Computed values

Task: estimate the HSE06 result for F on O's site in amorphous InGaZnO4 of low density (4.75 g/cm³) (at an O site originally bonded to Ga at 1.83 Å, Zn at 2.00 Å, In at 2.06 Å) (remark: a learned potential made the glass; not checked against measurements; one site in one model).
Answer: O vacancy filling energy relative to ½F₂ (q = 0 empty, q = +1 filled, EF at the CBM, negative if exothermic) -3.98 eV and O vacancy filling energy relative to ½F₂ (q = +2 empty, q = +1 filled, EF at the CBM, negative if exothermic) -4.78 eV

Task: estimate the HISS result for a Ga dangling bond (backed by three N) with added H near the interface of SiO2 on GaN(1-100) (distance from interface 1 into the GaN: 0.6 Å) (remark: one site in one model; a lower structure may be missing; the passivant doesn't stay bonded at the defect; the defect moves or rebonds away from this site; the same calculation in HSE06 missed its lab check).
Answer: (+2/0) charge transition level above the VBM of GaN 2.17 eV

Q: What does optB88-vdW//r2SCAN+rVV10 give for the reaction Ru(EtCp)2 → Ru(EtCp)* + EtCp* (Ru(EtCp)2 = bis(ethylcyclopentadienyl)ruthenium) on clean Cu(111) surface (A = 0.88 nm² per cell) (remark: not checked against measurements)?
A: The ΔEr for forming the adsorbed products from the non-interacting reactants is -0.44 eV.

Q: What does r2SCAN give for an In atom (bonded to 4 O; to 5 O without the defect; 3.42 Å from the defect) at an O vacancy (charge 0; the missing O was bonded to 3 In; nearest metals In at 1.5 Å, In at 2.0 Å, In at 2.3 Å, In at 3.4 Å and In at 3.6 Å) in a-In₂O₃ (remark: such values missed their lab check, which had only other elements; a learned potential made the glass; it may ionize in a larger cell)?
A: The ¹¹⁵In quadrupole coupling C_Q (eQV_zz/h) is 265 MHz and the η (EFG) is 0.23.

Task: estimate the transition-state theory on HSE06-D3(BJ)//r2SCAN+rVV10 result for the reaction CH3* + H* → CH4(g) (recombinative desorption) at an atom of a step's edge and the lower terrace's nearest (Si-CH3 and C-H) on otherwise H-covered 4H-SiC(000-1) with bilayer steps (2.62 nm² cell) (remark: r2SCAN+rVV10 missed its lab check on barriers; a state with two lone dangling bonds may have a lower, spin-polarized form).
Answer: log₁₀ of the first-order rate constant for barrier crossing at 1100 °C, in s⁻¹ 1.9, log₁₀ of the first-order rate constant for barrier crossing at 1350 °C, in s⁻¹ 3.7 and log₁₀ of the first-order rate constant for barrier crossing at 1600 °C, in s⁻¹ 5.0

Q: What does r2SCAN+rVV10 give for the reaction [C6H17N2Si]* + CoCp(CO)2 → [C6H17N2Si]Co(C5H5)(CO)* + CO (CoCp(CO)2 = dicarbonyl(cyclopentadienyl)cobalt) at a full inhibitor layer of bis(dimethylamino)dimethylsilane (bound by SiMe2(NMe2)2 → SiC6H17N2* + ½ H2; 1.9 per nm²) on bare Ru(0001) (1.57 nm² cell) (remark: its electronic state is in doubt)?
A: The q_Bader of the reacting N atom at the transition state is -1.42 e, the q_Bader of the reacting Co atom at the transition state is 0.86 e and the q_Bader of the reacting C atom at the transition state is 1.04 e.

Q: What does ωB97M-V//ωB97X-D3(BJ) give for gas-phase negative ion formation via e⁻ + ZrOF → ZrF⁻ + O (remark: not checked against measurements)?
A: The Eth (thermochemical, 0 K) is 6.74 eV.

Task: estimate the HSE06 result for ZrO₂ with the monoclinic P21/c structure and dual cation substitution by Ca (3.12%) and Nb (6.25%) (fully relaxed, single Zr₂₉Nb₂CaO₆₄ SQS) (remark: not checked against measurements).
Answer: ε∞ (mean) 4.56

Task: estimate the harmonic transition-state theory on optB88-vdW//rev-vdW-DF2 result for the bond-breaking step MoO₂Cl₂* → MoOCl₂* + O* on hydrogen-precovered molybdenum (110), 5.3 H nm⁻² (in-plane cell area 1.12 nm²) (remark: the same calculation in rev-vdW-DF2 missed its lab check on clean surfaces' barriers; it may split as it lands; may be too fast, as any rise to the separated fragments isn't counted).
Answer: log10 of the forward rate constant in s⁻¹ at 200 °C 10.0, log10 of the forward rate constant in s⁻¹ at 300 °C 10.6 and log10 of the forward rate constant in s⁻¹ at 400 °C 11.0

Task: estimate the r2SCAN+rVV10 result for one Ti atom on free-standing monolayer GaS with one S vacancy in the upper face (at its deepest site) (remark: a lower state that displaces an atom of the sheet isn't counted).
Answer: vertical displacement from the sheet midplane, upward positive 0.06 Å, Ti Bader charge 1.17 e, Ti magnetic moment (Hirshfeld) 0.00 μB, N↑ − N↓ 0 μB, shortest Ti-Ga distance 2.47 Å and shortest Ti-S distance 2.61 Å

Task: estimate the r2SCAN+rVV10 result for an isolated slab with 8 metal-atom layers built from bulk ferroelectric Pca21 ZrO₂ in the (011) orientation (c as the polar axis, uptake of 3 H₂O per surface in a 38 Å² cell) (remark: not checked against measurements).
Answer: average M–(μ_3-OH) bond length at the P+ surface 2.28 Å, ⟨q_Bader⟩ for OH coordinated by 3 cations on the positive polar face -0.69 e, mean metal–H₂O distance for H₂O bonded to 1 metal atom at the positive polar face 2.29 Å and mean Bader charge of H₂O ligands bound to 1 cation on the face at the positive end of the polarization 0.00 e

Q: What does HSE06 give for Cu on Hf's site in HfZrO4 (Pc) (net spin 3 μB at charge 0 and 2 μB at charge -1) (remark: the same atoms are lower as another defect; the spin is unsure)?
A: The (-/0) acceptor level above the valence band is 1.04 eV and the (-/0) acceptor level below the conduction band is 4.57 eV.